Computed values

1. Li2MgNi3O8 (space group R-3m), (01-12) surface, no spin: r2SCAN meta-GGA surface formation energy 1.3 J m⁻²
2. Rb3As2Cl9 (space group P6_3/mmc, No. 194): r2SCAN meta-GGA density ρ 2.98 g/cc, energy above the convex hull of competing phases -20 meV/atom, cohesive energy 2.88 eV atom⁻¹